Computed values

Task: estimate the transition-state theory on optB88-vdW//r²SCAN+rVV10 result for MoCl5 adsorbed on a full inhibitor layer of pyridine (bound by pyridine → pyridine*; 2.5 per nm²) on pristine Ru(0001) (slab cell with a surface area of 1.57 nm²) (remark: not checked against measurements; with estimated vibrations).
Answer: activation energy of non-dissociative desorption at 400 °C (Arrhenius) 1.56 eV, log10 of the first-order rate constant for molecular desorption in s⁻¹ at 250 °C 3.6, log10 of the first-order rate constant for molecular desorption in s⁻¹ at 400 °C 6.9 and log10 of the first-order rate constant for molecular desorption in s⁻¹ at 550 °C 9.1

Q: What does r²SCAN-D4//ωB97X-D3(BJ) give for the gas-phase dissociation VO(OiPr)3 → V(OiPr)3 + O (remark: not checked against measurements)?
A: The D_0 is 6.85 eV.

Task: estimate the r²SCAN+rVV10 result for the rearranged hydroxylated (OH-terminated) hexagonal La₂O₃(0001) surface at an adsorbed HCl coverage of 5.0 nm⁻² (A = 1.20 nm² per surface cell) (remark: a rebuilt layer, which a real surface needn't reach; from a provisional projection).
Answer: average La-O back-bond ICOHP before surface modification (bonds that stay intact, surface La that receives 2 added Cl) -2.80 eV and final-state average ICOHP of the unbroken back bonds to O of surface La atoms having 2 added Cl neighbors -3.13 eV

Task: estimate the HSE06//r²SCAN+rVV10 result for initially bare β-Si3N4(10-10), after replacing 3.0 N per nm² by 3 Cl each (1.32 nm² cell) (remark: a rebuilt layer, which a real surface needn't reach; this coverage is unstable against its neighbours, or a lower structure was missed).
Answer: valence band maximum of the slab's upper half relative to vacuum -7.65 eV and conduction band minimum of the slab's upper half relative to vacuum -2.32 eV

Q: What does DFT (PBEsol) give for the band of the Si-Si stretch of SiH3 bonded to Si (one mode per cell) at the reacting site after the step Si2H6(g) → Si2H5* + H* (at neighbouring atoms of two dimers in one row (bare Ge and bare Ge)) on (2×1) reconstruction of clean Ge(001) (A_cell = 2.6 nm²) (remark: not checked against measurements; the product may have lower forms; rough, from few k-points)?
A: The IR intensity per cell summed over both in-plane directions is 0.1 km/mol.

Task: estimate the hybrid DFT (HSE06) result for a nearest-neighbor V_Si–F_C pair in 4H-SiC (most stable configuration of each charge state) (remark: not checked against measurements).
Answer: lowest principal value of the defect elastic dipole, q = -1, Fermi energy at the valence-band maximum (expansion positive) 4.0 eV, middle of the three eigenvalues of the elastic dipole P, charge state q = -1, Fermi level pinned at the VBM, P > 0 for expansion 4.6 eV and elastic dipole tensor, max. principal value (q = -1, EF at VBM, > 0 for expansion) 10.4 eV

Q: What does RPBE//r²SCAN+rVV10 give for the reaction Hf* + Cl* + HI(g) → HfI* + HCl(g) at a top Hf atom (originally bonded to 4 O and 3 Cl) on chlorinated m-HfO₂(1̄11) with 9.2 Cl/nm² (A = 1.31 nm² per surface cell) (remark: not checked against measurements; includes the strain of a crowded layer; may include a rearrangement of the surface)?
A: The reaction energy ΔE for taking up the ligand is -1.62 eV.

Q: What does scalar-relativistic r²SCAN give for an isolated pair of neutral Ga and I atoms (lowest electronic state found, classical scattering by the repulsive part of the potential, by centre-of-mass energy) (remark: not checked against measurements)?
A: The diffusion cross section at 100 eV is 4.67 Å², the diffusion cross section at 300 eV is 2.95 Å², the diffusion cross section at 1000 eV is 1.65 Å² and the diffusion cross section at 3000 eV is 0.866 Å².

Task: estimate the transition-state theory on optB88-vdW//r²SCAN+rVV10 result for the reaction Ru(tmm)(CO)3 → Ru(tmm)(CO)2* + CO (Ru(tmm)(CO)3 = tricarbonyl(trimethylenemethane)ruthenium) at a full inhibitor layer of acetylacetone (enol) (bound by Hacac + OH* → C5H7O2* + H2O; 2.0 per nm²) on amorphous TiO₂ surface bearing 4.1 OH groups per nm² (1.46 nm² surface unit cell, gas-phase pressure of 10 Pa) (remark: not checked against measurements; an unconfirmed saddle; one patch of a glass that a learned potential made; with estimated vibrations).
Answer: lg(r_net / s⁻¹) per site, competing pathways excluded, T = 150 °C -13.1, lg(r_net / s⁻¹) per site, competing pathways excluded, T = 250 °C -10.8 and lg(r_net / s⁻¹) per site, competing pathways excluded, T = 350 °C -9.2

Task: estimate the ωB97M-V/SMD//B3LYP-D4 with 12 explicit outer waters plus a DLPNO-CCSD(T) correction found without them result for the aqueous equilibrium [OsO4(OH)]⁻ + H2O ⇌ [OsO4(OH)2]²⁻ + H⁺ (remark: the same calculation in ωB97M-V/SMD missed its lab check; the method's mean absolute error on like measurements is 1.9 log units).
Answer: acid ionization constant (pK_a) at 25 °C 15.5

Q: What does r²SCAN ΔSCF on r²SCAN+rVV10 geometries give for a Sn atom (in C6H18N3O3Sn; bonded to 3 N, and to O of the surface) of the adsorbed product of the step O-Sn(NMe2)3* + O3 → O-Sn(NMe2)2(NMeCH2-OOOH)* (earlier: Sn(NMe2)4 binds at O-H and loses NMe2 as HNMe2) on silanol-terminated SiO₂ (α-cristobalite, (101) face) with 4.9 single ≡Si–OH sites per nm² (areal coverage of 0.61 per square nanometer) (remark: its lab check passed, but had no case like this; its calibration, in a metal, may not carry over; the product may have lower forms)?
A: The Sn 3d5/2 core ionization energy (relative to the vacuum level of the surface with no adsorbate, calibrated using one experimental peak) is 492.81 eV.

Q: What does rev-vdW-DF2//r²SCAN+rVV10 give for the reaction Ru(EtCp)2 → C14H17Ru* + H* (by C-H scission; Ru(EtCp)2 = bis(ethylcyclopentadienyl)ruthenium) at a full inhibitor layer of butanethiol (bound by BuSH → C4H9S* + ½ H2; 6.1 per nm²), less one molecule per cell, on pristine Cu(111) (slab cell with a surface area of 1.48 nm²) (remark: not checked against measurements; an unconfirmed saddle)?
A: The transition-state energy referenced to the reactants at infinite separation is 1.96 eV, the energy barrier with respect to the adsorbed state is 2.64 eV and the shift of the transition-state energy by the inhibitor, inhibited less uninhibited surface, each at its best site is 1.62 eV.

Q: What does hybrid DFT (HSE06) give for InMo₆S₈ (space group R3̄) (r²SCAN geometry)?
A: The resistivity–mean free path product for transport along a, constant-λ approximation is 58.2 ×10⁻¹⁶ Ω m², the ρλ along the c axis at constant λ is 30.1 ×10⁻¹⁶ Ω m² and the product of bulk resistivity and electron mean free path ρ0λ (constant λ, conductivity averaged over directions) is 44.4 ×10⁻¹⁶ Ω m².

Q: What does rev-vdW-DF2 with HSE06 band edges give for Ru_Al in rhombohedral AlF₃ (chemical potentials referenced to the elemental phases) (remark: not checked against measurements)?
A: The formation energy with the Fermi level at midgap is 8.83 eV and the thermodynamically stable charge state at EF = E_VBM + Eg/2 is 0.00 e.

Q: What does rev-vdW-DF2 give for the reaction Ir(C2H4)(acac)* → Ir(C2H4)* + acac* on Ir(211) (acac: acetylacetonate) (remark: this method puts whole depositions too far uphill)?
A: The ΔE_rxn (species adsorbed separately) is -0.61 eV.

Task: estimate the r²SCAN+rVV10 result for carbon-doped tetragonal-phase ZrO₂ (P42/nmc), doping level 6.25% of cation sites (zero pressure, one Zr₃₀C₂O₆₄ SQS) (remark: this method missed its lab check; the tetragonal cell is distorted, and is tetragonal only on average).
Answer: ⟨ε^S⟩, static relative permittivity 30.2, lowest eigenvalue of the clamped static dielectric tensor 23.2, middle principal static relative permittivity at fixed strain 32.0 and highest principal component of the static clamped-strain permittivity 35.4